Computed values

Calculations on Al3GaO6 [R32] (R32 site ordering, fraction of unlike pairs = 39%) with MACE-MPA-0 (machine-learned potential) yield an energy relative to the R3 order of 7.847 meV/atom.